An In atom (neighbours O at 2.08, 2.13 and 2.26 Å; H at 1.69 Å; nearest metal Ga at 3.37 Å; 1.69 Å from the defect) at an O vacancy holding one H (charge -1; as H on metal; the missing O was bonded to 2 In and 1 Zn; nearest metals Zn at 1.7 Å, In at 1.7 Å, In at 2.3 Å, Zn at 3.2 Å and In at 3.3 Å) in a-InGaZnO₄ (low density, 5.53 g/cc) was studied in HSE06 ΔSCF on r2SCAN geometries (remark: not checked against measurements; a learned potential made the glass; metals trap two of the electrons, and in HSE06 such forms are almost never as stable as charge +1; without the cell's charged background, about 0.2 eV higher per unit of positive charge), where its core-level In 3d binding-energy shift (relative to its element's mean in the defect-free film) equals -0.08 eV. the gas-phase reaction SnH2(NCMe) → SnH2 + MeCN (NCMe: acetonitrile) was studied in ωB97M(2)//PBE0-D3(BJ) (remark: not checked against measurements), where its bond dissociation enthalpy at 298 K equals 58.6 kJ/mol. Within r2SCAN+rVV10, ZrCl₄ adsorbed on the bare (100) facet of Cu (undissociated, 0.99 molecules/nm²) is found to have a net Bader charge on the adsorbate of -0.50 e and a work function change on adsorption of 0.18 eV. Within DD-PBE0 on HSE06 geometries, substitutional Al on the Zr site in baddeleyite (zirconia) (charge 0, spin 1/2, about C1 symmetry, nucleus: Zr with 7 O at 2.03 to 2.34 Å, 2.34 Å from the atom with the most spin) (remark: a lower, rearranged state exists; the isotropic part lacks core polarization) is found to have an axial ⁹¹Zr hyperfine coupling b (A∥ = a + 2b) of 0.60 MHz. Within r2SCAN-D4/SMD//B3LYP-D4, the reaction of the OH⁻ anion with Si(NH₂)₃–N(CH₃)₂ (model compound for SiCN) that cleaves the Si–N linkage in water (associative pathway, 3 additional explicit waters, etchant concentration 1 mol/L) (remark: this method missed its lab check) is found to have a Gibbs energy of the reactant complex relative to the separated reactants (25 °C) of 28.1 kJ/mol, a Gibbs energy of the first transition state relative to the separated reactants (Si-O forms and H transfer, 25 °C) of 58.9 kJ/mol, a Gibbs energy of the first intermediate relative to the separated reactants (adduct, 25 °C) of 40.7 kJ/mol, a Gibbs energy of the second intermediate relative to the separated reactants (adduct, 25 °C) of 10.8 kJ/mol, a Gibbs energy of the third transition state relative to the separated reactants (Si-N breaks, 25 °C) of 15.3 kJ/mol and a Gibbs energy of the product complex relative to the separated reactants (25 °C) of -50.6 kJ/mol. Within ωB97M-V/SMD//B3LYP-D4, the aqueous cleavage of the Ge-O bond of GeF3-OGe(OH)3 (a cluster model of GeO2) by HCl (3 further explicit waters, etchant at 1 mol/L, its parts already together, associative path) (remark: this method missed its lab check; in ωB97M-V/SMD it lies below a neighboring minimum, so is no barrier from that side) is found to have a Gibbs energy of the third transition state relative to the separated reactants (H transfer, 25 °C) of -41.0 kJ/mol. Within rev-vdW-DF2, MoO₂Cl₂ on O-precovered Mo(110) (6.2 O/nm²) (simulation cell of 1.12 nm² in the surface plane) (remark: this method missed its lab check on clean surfaces; the layer rearranges into a higher form than its reference, and a lower one may exist; an adsorbed state may be short-lived; it may split as it lands) is found to have an adsorption energy (negative if bound) of -3.88 eV and a change in adsorption energy from the clean surface (positive if weaker) of 1.11 eV. Within LAK on r2SCAN geometries, an In atom (bonded to 5 O; to 4 O without the defect; 3.22 Å from the defect) at interstitial H (charge +1; as a hydroxyl; nearest metals Ga at 2.4 Å, In at 2.5 Å, Ga at 2.7 Å, Ga at 2.8 Å and In at 3.2 Å) in amorphous oxide with a metal composition of In:Ga:Zn = 2:2:1 (remark: such values missed their lab check, which had only other elements; a learned potential made the glass) is found to have a quadrupole coupling C_Q of ¹¹⁵In of -285 MHz. one Rh atom on a free-standing 1H-WS₂ sheet with an O impurity on one S site of the upper surface (at its adsorption site for approach from above) was studied in r2SCAN+rVV10, where its Bader charge of Rh equals 0.33 e, its Hirshfeld moment of Rh equals 0.90 μB, its net spin moment equals 1 μB, its shortest Rh-S distance equals 2.25 Å, its shortest Rh-O distance equals 2.27 Å and its shortest Rh-W distance equals 2.68 Å. Within HSE06, a Si dangling bond (backed by one Ge, one O and one Si) with Al in place of the Si near the interface of HfO2/SiO2 on Si0.75Ge0.25(001) strained to Si (0.6 Å into Si₀.₇₅Ge₀.₂₅ from interface 1 (top (001) face of Si₀.₇₅Ge₀.₂₅, in contact with SiO₂)) (remark: one site in one model) is found to have a net spin moment (charge state 0) of 0.00 μB, a length of the Al atom's shortest bond, to O (charge state 0) of 1.702 Å and an intrinsic atomic orbital (IAO) charge of the Al atom (charge state 0) of 0.73 e. Within HISS + transition-state theory with r2SCAN prefactors, H_i defect in amorphous In-Ga-Zn oxide, cation ratio In:Ga:Zn = 5:1:6 (mean of the values at the individual sites) (remark: a learned potential made the glass; not checked against measurements) is found to have a log10 of the lowest-barrier hop's rate per second (charge +1, the proton moves to another O, at 100 °C) of 5.0, a log10 of the lowest-barrier hop's rate per second (charge +1, the proton moves to another O, at 250 °C) of 7.3 and a log10 of the lowest-barrier hop's rate per second (charge +1, the proton moves to another O, at 400 °C) of 8.4. Within PBEsol (partly with r2SCAN force constants) + T-matrix and Boltzmann transport, substitutional K on the Ga site in GaN (gallium nitride) (defect charge -2, conc. 1E20 cm-3, w/o free-carrier scattering, directional avg.) (remark: the same calculation in r2SCAN missed its lab check on dopants that give free carriers; the defect's scattering is probably a little low) is found to have a lattice thermal conductivity at 200 K of 125 W/(m K), a lattice thermal conductivity at 400 K of 73.7 W/(m K) and a lattice thermal conductivity at 600 K of 54.4 W/(m K). Within DD-PBE0, an O vacancy in amorphous In-Ga oxide (In:Ga = 3:1) (28 sampled sites that can trap electrons, Fermi level at the conduction band minimum) (remark: a learned potential made the glass; not checked against measurements) is found to have a share of sites whose stable charge is +2 of 57 % and a share of sites whose stable charge is 0 of 43 %. the gas-phase reaction Al(N(CH3)2)2Cp → AlH(N(CH3)2)Cp + CH3NCH2 was studied in transition-state theory on ωB97M-V//PBE0-D3(BJ) with Lindemann falloff (remark: this method missed its lab check on main-group rates), where its log10 of the rate constant in s⁻¹ (300 °C, in 100 Pa of N2) equals -3.3. a Ga vacancy near the interface of Al2O3 on GaN(0001) (GaN side of interface 1, the Ga-face (0001) of GaN facing Al₂O₃, 3.4 Å in, 4 N neighbours) was studied in r2SCAN (remark: one site in one model; not converged with the cell's size; the same calculation in HSE06 missed its lab check), where its effective correlation energy U (charge -2) equals -0.16 eV. Within B2GP-PLYP-D3(BJ)//ωB97X-D3(BJ), the gas-phase ion-pair formation e⁻ + ZnCl(OtBu) → Zn(OtBu)⁺ + Cl⁻ + e⁻ (remark: not checked against measurements) is found to have a thermochemical threshold energy at 0 K of 8.91 eV. Within HSE06-D3(BJ)//r2SCAN+rVV10, the reaction OH* + H2 → H* + H2O on Cu₂O(100) slab with 5.6 bridge-bonded OH per nm² (native Cu oxide model) (lateral cell area: 1.43 nm²) (remark: not checked against measurements) is found to have a reaction energy (from the separated reactants to the separated products) of 0.02 eV. Within ωB97M-V//ωB97X-D3(BJ), gaseous Co(NO)(PH3) (name: nitrosyl(phosphine)cobalt) (remark: not checked against measurements; spin-contaminated) is found to have an adiabatic electron affinity of 0.58 eV. The reaction Hf(acac)3* + F* + Hacac(g) → Hf(acac)4* + HF(g) at a top Hf atom (originally bonded to 6 F) on amorphous form of HfF₄ (lateral cell area of 1.39 nm²) was studied in r2SCAN+rVV10 (remark: not checked against measurements; a state may be metastable; crowded by its periodic images; includes a rearrangement of the surface; one site of one small amorphous model), where its reaction energy of the ligand's uptake equals 0.77 eV. Within ωB97M-V//r2SCAN+rVV10, HNMe2 adsorbed on hydroxylated monoclinic HfO2(001), with 7.6 bridging OH per nm² (undissociated, 0.95 molecules/nm²) (remark: not checked against measurements) is found to have an adsorption energy (negative if bound) of -1.23 eV. Within r2SCAN+rVV10, atomic O adsorbed on hydroxylated wurtzite ZnO(0001), with 5.6 bridging OH per nm² (at an adsorbate coverage of 0.92 per square nanometre) (remark: not checked against measurements; the slab has an unscreened polarization field; a bond of the surface opens) is found to have an adsorption energy (negative if bound) of -2.37 eV and an adsorption energy (against half a free O2 molecule) of 0.47 eV. Within HSE06, interstitial Ti in ScAl₇N₈ (Cm) (atomically ordered alloy) (remark: a lower state may be missing; less sure for a partly filled d or f shell; the host's gap may be too narrow; this method missed its lab check) is found to have a transition level above valence band (+1/0) of 4.69 eV and a transition level below conduction band (+1/0) of 0.69 eV. P at a substitutional site in Ge (germanium) (+1 charge state, 1 × 10²⁰ defects per cm³, excluding phonon scattering by free carriers) was studied in r2SCAN + T-matrix and Boltzmann transport (remark: this method missed its lab check on dopants that give free carriers), where its mean phonon-defect scattering rate from the force-constant change alone (0.5 THz) equals 0.00067 ns⁻¹, its mean phonon-defect scattering rate from the force-constant change alone (1 THz) equals 0.014 ns⁻¹, its mean phonon-defect scattering rate from the force-constant change alone (1.5 THz) equals 0.12 ns⁻¹, its mean phonon-defect scattering rate from the force-constant change alone (2 THz) equals 2.4 ns⁻¹, its mean phonon-defect scattering rate from the force-constant change alone (3 THz) equals 8.9 ns⁻¹ and its mean phonon-defect scattering rate from the force-constant change alone (4 THz) equals 5.4 ns⁻¹. Within r2SCAN, an O atom (bonded to 3 Ga at 1.84 to 1.92 Å) in a-Ga-Zn-O (cation ratio Ga:Zn = 2:1) (melt-quench model no. 1, without defects) (remark: such values missed their lab check; a learned potential made the glass) is found to have a quadrupole coupling C_Q of ¹⁷O of 5.97 MHz and a field-gradient asymmetry η of 0.30.